Computed values

r²SCAN, with independent particles run on SrPd3Ga2 in P6/mmm finished: imaginary part of the film's refractive index at 248 nm = 1.62, refractive index n of the film at 248 nm = 1.64
r²SCAN, with independent particles run on α-Sr2VO4 in I4/mmm finished: imaginary part of the film's refractive index at 248 nm = 0.73, refractive index n of the film at 248 nm = 2.10
r²SCAN, with independent particles run on KPd3Tl2 in P6/mmm finished: imaginary part of the film's refractive index at 248 nm = 1.53, refractive index n of the film at 248 nm = 1.35
r²SCAN, with independent particles run on Y2AlSi2 in Immm finished: imaginary part of the film's refractive index at 248 nm = 2.56, refractive index n of the film at 248 nm = 1.85